Simulation summary

When tetrakis(dimethylamido)hafnium adsorbed on a full inhibitor layer of (dimethylamino)trimethylsilane (bound by SiMe3(NMe2) → SiC5H14N* + ½ H2; 2.2 per nm²) on bare Ru(10-10) (0.92 nm² cell) is calculated with optB88-vdW//r2SCAN+rVV10 (remark: not checked against measurements; crowded by its periodic images; its electronic state is in doubt; r2SCAN+rVV10's magnetism here may be an artefact; the inhibitors move aside, over an unknown barrier), the E_ads of the molecule (negative = bound) is -1.40 eV. We ran HSE06-D3(BJ)//r2SCAN+rVV10 on the reaction WCl4* + H2 → WHCl3* + HCl on methylated a-SiO₂ (SiOCH model, 2.8 Si-CH₃/nm², 1.4 OH/nm²) after the reaction O-H* + WCl₅ → O-WCl₄* + HCl (1.45 nm² supercell) (remark: not checked against measurements; one patch of a glass that a learned potential made; the reference surface relaxed to a lower form; the slab may have a lower form) and found that its ΔE‡ (from the adsorbed state) is 0.95 eV, its transition-state energy referenced to the reactants at infinite separation is 0.90 eV, its ΔE_rxn (separated reactants → adsorbed products) is 0.51 eV, its reaction energy including product desorption, relative to the separated reactants is 0.89 eV and its gaseous product desorption energy is 0.38 eV. When (tert-butylimido)tris(dimethylamido)tantalum adsorbed on a full inhibitor layer of aniline (bound by aniline → C6H6N* + ½ H2; 5.4 per nm²) on clean Cu(111) surface (1.48 nm² supercell) is calculated with optB88-vdW//r2SCAN+rVV10 (remark: not checked against measurements), the E_ads of the molecule (negative = bound) is -0.93 eV. We ran transition-state theory on HSE06-D3(BJ)//r2SCAN+rVV10 on the reaction O-H* + HfCl4 → O-HfCl3* + HCl at a full inhibitor layer of butanethiol (bound by BuSH + OH* → C4H9S* + H2O; 3.8 per nm²), less one molecule per cell, on hydroxylated monoclinic HfO2(-111), with 2.3 terminal OH and 2.3 bridging OH per nm² (1.31 nm² cell, gas at 10 Pa) (remark: not checked against measurements; from a constrained structure, not a true saddle; with estimated vibrations) and found that its Arrhenius activation energy for reaction from the adsorbed state (250 °C) is 0.69 eV, its log10(k/s⁻¹) from the adsorbed state at 250 °C is 6.4, its log10 of the reverse rate constant in s⁻¹ at 250 °C is 12.7 and its log10 of the reaction probability at 250 °C is 0.0. When the reaction [C6H6N]* + Mo(cht)(CO)3 → [C6H6N]Mo(cht)(CO)2* + CO (Mo(cht)(CO)3 = tricarbonyl(cycloheptatriene)molybdenum) at a full inhibitor layer of aniline (bound by aniline → C6H6N* + ½ H2; 4.5 per nm²) on bare TiN(100) (1.78 nm² cell, gas at 10 Pa) is calculated with transition-state theory on rev-vdW-DF2//r2SCAN+rVV10 (remark: not checked against measurements; from a constrained structure, not a true saddle; with estimated vibrations), the log10(k/s⁻¹) from the adsorbed state at 250 °C is -40.7. When the reaction C5H14NSi* → CH2* + C4H12NSi* at a full inhibitor layer of (dimethylamino)trimethylsilane (bound by SiMe3(NMe2) → SiC5H14N* + ½ H2; 2.0 per nm²) on clean W(110) surface (1.48 nm² supercell) is calculated with optB88-vdW//r2SCAN+rVV10 (remark: r2SCAN+rVV10 missed its lab check on layers' densities and losses), the ΔE‡ is 0.23 eV. We ran rev-vdW-DF2//r2SCAN+rVV10 on the reaction O-[C6H11]* + HfCl4 → O-HfCl3* + [C6H11]Cl* at a full inhibitor layer of 3-hexyne (bound by hexyne + H* → C6H11*; 2.8 per nm²), less one molecule per cell, on wurtzite-structure (B4) CoO(0001) with 5.7 bridging OH per nm², standing in for the native oxide of cobalt (1.40 nm² supercell) (remark: not checked against measurements; other bonds change too; this method nearly closes the oxide's gap) and found that its ΔE_rxn (separated reactants → adsorbed products) is -1.15 eV. When MoCl5 adsorbed on a full inhibitor layer of octylphosphonic acid (bound by OctPO3H2 → PC8H18O3* + ½ H2; 5.9 per nm²), less one molecule per cell, on clean Mo(110) surface (1.54 nm² supercell) is calculated with optB88-vdW//r2SCAN+rVV10 (remark: not checked against measurements; the adsorbed precursor is ionized, so this holds only at about one per cell; the reference layer relaxed to a lower form), the E_ads of the molecule (negative = bound) is -1.65 eV. When the reaction Si(NCO)4 → SiC4N4O4* (in which the surface's Si-N bond parts) on a-Si₃N₄ surface bearing 4.3 NH₂ groups and 4.3 NH groups per nm² (1.16 nm² slab cell, gas phase at 10 Pa) is calculated with transition-state theory on r2SCAN+rVV10 (remark: this method missed its lab check on sticking probabilities; its edge-sharing tetrahedra may be unusually reactive; one patch of a glass that a learned potential made; the adsorbed and transition states count from slightly different forms of the surface; the product can fall back, so it assumes a further step that takes 1 s; the reference surface relaxed to a lower form; the slab has a lower form; the surface rearranged as it relaxed; with estimated vibrations), the log10 of the net rate per site in s⁻¹ at 150 °C, ignoring competing reactions is -3.5, the log10 of the net rate per site in s⁻¹ at 250 °C, ignoring competing reactions is -3.7, the log10 of the net rate per site in s⁻¹ at 350 °C, ignoring competing reactions is -3.8 and the log10 of the net rate per site in s⁻¹ at 450 °C, ignoring competing reactions is -4.3. When the reaction Ru(dmbd)(CO)2* + H2 → RuH(dmbd)(CO)2* + H* (with that H on an atom that held the fragment) on amorphous MoO3 with 4.1 OH per nm² (a model of molybdenum's native oxide), carrying the product of Ru(dmbd)(CO)3 → Ru(dmbd)(CO)2* + CO (1.46 nm² supercell) is calculated with rev-vdW-DF2//r2SCAN+rVV10 (remark: not checked against measurements; a structure isn't fully relaxed; from a constrained structure, not a true saddle; its electronic state is in doubt; one patch of a glass that a learned potential made; the precursor's own reaction is doubtful; the reference surface relaxed to a lower form), the transition-state energy referenced to the reactants at infinite separation is 0.71 eV. We ran transition-state theory on ωB97M-V//r2SCAN+rVV10 on the reaction F* + HfCl4 → Cl* + HfFCl3 on a-Al₂O₃ (F coverage: 7.2 nm⁻²) (1.11 nm² slab cell, gas phase at 10 Pa) (remark: r2SCAN+rVV10 missed its lab check on sticking probabilities; a higher saddle may lie on the way; a lower path may exist; includes a rearrangement of the surface; one patch of a glass that a learned potential made; other bonds change too; the product can fall back, so it assumes a further step that takes 1 s; the saddle may be that of another motion; the slab has a lower form) and found that its log10 of the net rate per site in s⁻¹ at 150 °C, ignoring competing reactions is 0.4, its log10 of the net rate per site in s⁻¹ at 250 °C, ignoring competing reactions is 3.0 and its log10 of the net rate per site in s⁻¹ at 450 °C, ignoring competing reactions is 3.8.